Calculations on AuGa₂PSe₂ (I-4m2) with PET-OMAD-S (machine-learned potential) yield a ΔHf of -0.31 eV per atom.
Calculations on CrN₄NbV₂ (I-4m2) with RPA@PBEsol (remark: doubtful: it includes the strain energy of another functional's geometry) yield a ΔHf of -0.85 eV per atom.